amorphous Si3N4 functionalized with NH2 (4.3/nm²) and NH (4.3/nm²), etch step (*N)2(*NH)Si(NH2) + HF(g) → (*N)2(*NH)SiF + NH3(g) (HF replacing NH2), surface Si with pre-reaction bonds to N of 1.71, 1.71, 1.81 and 1.85 Å, of which the 1.71 Å one breaks, lateral cell area 1.16 nm² | transition-state theory on RPBE//r2SCAN+rVV10 (remark: r2SCAN+rVV10 missed its lab check on barriers; a proton is already shared or passed in the adsorbed state; its edge-sharing tetrahedra may be unusually reactive; one patch of a glass that a learned potential made; one site of one small amorphous model; other bonds change too; the surface is metastable, as it has a lower form) | log base 10 of the per-second reaction rate constant of the adsorbed species at 25 °C: -5.6 | log base 10 of the per-second reaction rate constant of the adsorbed species at 250 °C: 2.3 | log base 10 of the per-second reaction rate constant of the adsorbed species at 600 °C: 6.5
diamond-cubic Ge (space group Fd-3m), P on Ge's site next to a vacancy of Ge, at the measured lattice, charge 0, spin 1/2, about Cs symmetry, nucleus: P with 3 Ge at 2.38 Å, part of the defect, 3.75 Å from the atom with the most spin | HSE06 (remark: probably depends on the cell's size; sensitive to the k-mesh; rough, as it's sensitive to the k-mesh; the isotropic part lacks core polarization) | ³¹P Fermi contact hyperfine constant: 1.77 MHz | anisotropic part of the ³¹P hyperfine tensor, (A∥ − a_iso)/2: 0.40 MHz
a-In-Zn-O (cation ratio In:Zn = 1:5), O atom (bonded to 4 Zn; 3.89 Å from the defect) at an O vacancy (charge 0; the missing O was bonded to 2 In and 2 Zn; nearest metals Zn at 1.7 Å, In at 1.9 Å, In at 2.3 Å, Zn at 2.3 Å and Zn at 2.9 Å) | r²SCAN (remark: not checked against measurements; a learned potential made the glass; it may ionize in a larger cell; with the core hole its sign may differ) | initial-state O 1s core-level shift (CLS) from the mean O binding energy in the defect-free film: 0.10 eV | O 1s BE shift (initial state only, same atom, defective minus pristine): 0.04 eV
OsAl (space group Pm-3m), free-standing 2.33 nm thick (110) film, 11 atomic layers, 300 K, current along [001] | RPBE on rescaled r2SCAN geometries (remark: not checked against measurements) | width-normalized ballistic conductance: 34.6 G₀/nm | ballistic conductance per unit cross-sectional area: 1.14 ×10¹⁵ S/m² | conductance per unit cross section relative to bulk in the ballistic limit: 0.923 | relative conductivity σ/σ_bulk (constant-τ approximation, same τ for both): 0.755
tetragonal HfO2 (hafnium oxide) (space group P42/nmc), Ni_Hf | r2SCAN with HSE06 band edges (remark: such peaks were too low in GaN; this method missed its lab check on levels) | emission peak energy for radiative electron capture in charge state -1: 2.80 eV
H at an interstitial site in low-density amorphous InGaZnO4, ρ = 5.24 g cm⁻³, sample #6 (168 atoms), Fermi level at the CBM, relative to ½H2 | HISS (remark: a learned potential made the glass; not checked against measurements; includes a lasting rearrangement of the glass) | formation energy of a hydroxyl with two nearby trapped electrons at the most stable site in charge state -1: -0.53 eV
bare rutile SnO2(110), ligand transfer O* + Hacnac → O-H* + acnac* (acnac = 4-iminopent-2-en-2-olate), which hands acnac to a top Sn atom (originally bonded to 5 O), 1.29 nm² cell | transition-state theory on RPBE//r2SCAN+rVV10 (remark: not checked against measurements; sensitive to the slab's thickness) | log10 of the kinetic constant in s⁻¹ for the adsorbed molecule passing over the barrier at 150 °C: 11.2 | log10 of the kinetic constant in s⁻¹ for the adsorbed molecule passing over the barrier at 250 °C: 11.5 | log10 of the kinetic constant in s⁻¹ for the adsorbed molecule passing over the barrier at 350 °C: 11.7
Ir(111) (clean surface), ordered monolayer of the phosphonic acid C18H39O3P (R-PO(OH)2 → RPO3* + H2, R = octadecyl), Γ = 5.24 molecules nm⁻², 1/cell | optB88-vdW on rev-vdW-DF2 geometries (remark: this kind of calculation missed its lab check; such changes were mostly too negative; noisy by about 0.05 eV) | change in work function after coating (Δφ): -1.97 eV